Simulation summary

ZrSiC2 (space group P3m1), -3% biaxial strain in the (0001) plane
functional: PBE0
theoretical bandgap energy: 1.53 eV

WC-type tantalum(III) nitride
functional: r2SCAN meta-GGA
theoretical bandgap energy: 0.00 eV
experiment: TaN (ε, hexagonal B35): band gap 0 eV (a metal, no gap)

GaBP2 (space group P3m1)
functional: HSE06@PBE
theoretical bandgap energy: 1.02 eV

anatase HfO2 (space group I41/amd)
functional: HSE06 hybrid DFT
theoretical bandgap energy: 6.12 eV
experiment: HfO2 (phase not stated): band gap 5.68 eV